{"formula": "InGaZnO4 (amorphous)", "case": "Zn atom (bonded to 4 O; 3.22 Å from the defect) at an O vacancy holding one H (charge -1; as H on metal; the missing O was bonded to 1 In, 1 Ga and 2 Zn; nearest metals Ga at 1.7 Å, Zn at 2.0 Å, Zn at 2.4 Å, In at 3.1 Å and Ga at 3.2 Å)", "xc": "LAK on r²SCAN geometries", "remark": "such values missed their lab check; a learned potential made the glass; it may ionize in a larger cell; metals trap two of the electrons, and in HSE06 such forms are almost never as stable as charge +1", "⁶⁷Zn NMR quadrupolar coupling parameter C_Q [MHz]": 21.8}